First-principles data

Ni2Y2Te (P-6m2); r²SCAN+rVV10; formation enthalpy: -0.86 eV atom⁻¹
Ag4KNBr2 (R-3m); PET-OMat-S (machine-learned potential); formation enthalpy: -0.07 eV atom⁻¹
MnCdTe2 (Pmm2); r2SCAN meta-GGA (remark: not the ground state); formation enthalpy: -0.57 eV atom⁻¹
NaBrF2 (P63/mmc); r²SCAN+D3(BJ); formation enthalpy: -1.87 eV atom⁻¹
Bi2MgO6 (P-31m); vdW-DF-C09; formation enthalpy: -1.25 eV atom⁻¹
InBY4Sb6 (Cm); MS-B86bl (remark: doubtful: it includes the strain energy of another functional's geometry); formation enthalpy: -0.31 eV atom⁻¹
Cd2Zn3S5 (Imm2); HSE06 hybrid DFT (remark: doubtful: it includes the strain energy of another functional's geometry); formation enthalpy: -0.89 eV atom⁻¹
RbCsTeF6 (P3); PET-MAD-S 1.6 (machine-learned potential); formation enthalpy: -2.67 eV atom⁻¹
In2HgTe3Se (Cm); r²SCAN+D3(BJ); formation enthalpy: -0.42 eV atom⁻¹
GaScN2 (C2/m); r2SCAN meta-GGA; formation enthalpy: -1.16 eV atom⁻¹
ZrTiSb2O (C2/m); DFT-LDA (remark: doubtful: it includes the strain energy of another functional's geometry); formation enthalpy: -1.29 eV atom⁻¹
BiSn2Cd2As3 (C2); HSE06 hybrid DFT; formation enthalpy: -0.13 eV atom⁻¹
AgNaK2F6 (Fm-3m); r2SCAN meta-GGA (remark: doubtful: a missing or small moment may come from starting with too little spin, or none); formation enthalpy: -2.28 eV atom⁻¹
Ir2PdPtO8 (Immm); vdW-DF; formation enthalpy: -0.76 eV atom⁻¹
Zr2CaTeO8 (Cmmm); DFT (PBEsol); formation enthalpy: -2.63 eV atom⁻¹
Be3Mg2S4Se (Imm2); DFT (PBEsol); formation enthalpy: -1.10 eV atom⁻¹
HfCdO3 (Cmcm); DFT-LDA (remark: doubtful: it includes the strain energy of another functional's geometry); formation enthalpy: -2.69 eV atom⁻¹
In3AlGaBAs6 (Cm); DFT (PBEsol); formation enthalpy: -0.11 eV atom⁻¹
TaAgCl6 (R-3); BEEF-vdW; formation enthalpy: -1.25 eV atom⁻¹
Au2K (Imma); r²SCAN+SOC; formation enthalpy: -0.23 eV atom⁻¹
Na2RbKS2 (P4mm); WC; formation enthalpy: -1.22 eV atom⁻¹
Nb4Ta2C3N3 (P3m1); DFT (PBEsol); formation enthalpy: -0.95 eV atom⁻¹
PbMg2GePAs3 (P1); r²SCAN+rVV10; formation enthalpy: -0.28 eV atom⁻¹
Sn2Pt3Ti3Si (P3m1); WC (remark: doubtful: it includes the strain energy of another functional's geometry); formation enthalpy: -0.87 eV atom⁻¹